Calculations on Cu₄(SO₄)Te [P4/n] with r2SCAN+rVV10 yield a volume of 14 Å³/atom.

Calculations on BaZnSbTe₄ [Pm] with DFT (r2SCAN) yield a volume of 34 Å³/atom.

With r2SCAN+U, we obtain for CaCuO2 [I41/amd] a volume of 12 Å³/atom.

Calculations on Ca3RuCu2 [P21/m] with DFT (r2SCAN) yield a volume of 25 Å³/atom.

Calculations on HfRu₅Cu₂ [P3] with DFT (r2SCAN) yield a volume of 14 Å³/atom.

Calculations on Ag₁₂PdAu₃Te₆Cl₂ [R32] with r2SCAN+rVV10 yield a volume of 22 Å³/atom.

With r2SCAN+D4, we obtain for CdAlBiSe [P3m1] a volume of 30 Å³/atom.

Calculations on Cu₆Zn₉Te₂ [P-4m2] with r2SCAN+rVV10 yield a volume of 16 Å³/atom.

With r2SCAN+rVV10, we obtain for RuTaO₅ [C2] a volume of 11 Å³/atom.

Calculations on CrTiF8 [P21/c] with r2SCAN+U+rVV10 yield a volume of 12 Å³/atom.

With DFT (r2SCAN), we obtain for Ca₂CuZn₂N₃ [C2/c] (spin-restricted) a volume of 15 Å³/atom.

With r2SCAN+U, we obtain for CoInGaO₄ [R3m] a volume of 12 Å³/atom.

Calculations on ScNbF7 [P42/mnm] with r2SCAN+rVV10 yield a volume of 14 Å³/atom.

With DFT (r2SCAN), we obtain for MnZr₃N₅ [C2/m] a volume of 13 Å³/atom.

With r2SCAN+U, we obtain for Na₃Cu₃O₄ [P-1] a volume of 12 Å³/atom.

With r2SCAN+rVV10, we obtain for NbP₂Se₇ [F222] a volume of 27 Å³/atom.